Simulation summary

At the ωB97M-V/SMD//B3LYP-D4 level, the aqueous cleavage of the Si-N bond of SiCl(OH)2-NHSiH3 (a cluster model of nitride with leftover Cl) by H2PO4⁻ (3 further explicit waters, etchant at 1 mol/L, associative path) (remark: this method missed its lab check) shows a G_rel of the reactant complex (RC) at 25 °C, with the infinitely separated reactants set to zero of 9.7 kJ mol⁻¹, a relative Gibbs energy of TS1 (Si-O formation, 25 °C, separated reactants taken as zero) of 14.5 kJ mol⁻¹, a ΔG for forming the first intermediate, an adduct, from the separate reactants at 25 °C of -0.3 kJ mol⁻¹, a G_rel of the 2nd TS (H transfer, 25 °C, reference: reactants at infinite separation) of 29.3 kJ mol⁻¹, a free energy of intermediate 2 (an adduct) with respect to the isolated reactants at 25 °C of -11.2 kJ mol⁻¹ and a Gibbs energy ΔG of the Si–N bond-breaking transition state TS3 at 25 °C referenced to infinitely separated reactants of 7.7 kJ mol⁻¹.
At the r2SCAN-D4/SMD//B3LYP-D4 level, the reaction of ClO⁻ with SiH(OH)-Si in aqueous solution (Si-Si bond oxidation, (100)-like edge of a Si10 cage cluster capped with H) (3 further explicit waters, etchant at 1 mol/L, multistep oxidation) (remark: this method missed its lab check) shows a G_rel of the reactant complex (RC) at 25 °C, with the infinitely separated reactants set to zero of 8.4 kJ mol⁻¹, a relative Gibbs energy of TS1 (Si-O formation, 25 °C, separated reactants taken as zero) of 34.3 kJ mol⁻¹, a free energy of the adduct intermediate relative to the isolated reactants at 25 °C of 23.9 kJ mol⁻¹, a Gibbs energy of the second transition state relative to the separated reactants (Si-O forms, Si-Si breaks and O-Cl breaks, 25 °C) of 20.0 kJ/mol and a Gibbs free energy of the product complex relative to the separated reactants at 25 °C of -454.6 kJ mol⁻¹.
At the PBE0-D3(BJ)/SMD//B3LYP-D4 level, H2F3⁻-induced Si–O scission of Si(NH2)(OH)2-OSiH3 (SiON cluster model) in water (3 further explicit waters, etchant at 1 mol/L, associative path) (remark: this method missed its lab check) shows a G_rel of the reactant complex (RC) at 25 °C, with the infinitely separated reactants set to zero of -5.8 kJ mol⁻¹, a relative Gibbs energy of TS1 (Si-F formation, 25 °C, separated reactants taken as zero) of 29.3 kJ mol⁻¹, a ΔG for forming the first intermediate, an adduct, from the separate reactants at 25 °C of -35.1 kJ mol⁻¹, a ΔG_TS2 (Si-F bond forming + H transfer, T = 25 °C, relative to the free reactants) of 10.7 kJ mol⁻¹, a free energy of intermediate 2 (an adduct) with respect to the isolated reactants at 25 °C of -14.0 kJ mol⁻¹ and a ΔG‡ for H transfer via TS3 measured from the separated reactants at 25 °C of -6.8 kJ mol⁻¹.
According to LC-ωPBE-D3(BJ)/SMD//B3LYP-D4, the reaction in which aqueous F⁻ cleaves the Si-H bond of SiH2(OH)-H (3 further explicit waters, etchant at 1 mol/L, associative path) (remark: this method missed its lab check) has a G_rel of the reactant complex (RC) at 25 °C, with the infinitely separated reactants set to zero of 22.2 kJ mol⁻¹, a relative Gibbs energy of TS1 (Si-F formation, 25 °C, separated reactants taken as zero) of 49.8 kJ mol⁻¹, a ΔG for forming the first intermediate, an adduct, from the separate reactants at 25 °C of 36.1 kJ mol⁻¹, a Gibbs energy of the 2nd intermediate with respect to the infinitely separated reactants at 25 °C (bond ruptured, new group attached to the centre) of 90.3 kJ mol⁻¹, a ΔG‡ for H transfer via TS3 measured from the separated reactants at 25 °C of 98.1 kJ mol⁻¹ and a Gibbs free energy of the product complex relative to the separated reactants at 25 °C of -36.6 kJ mol⁻¹.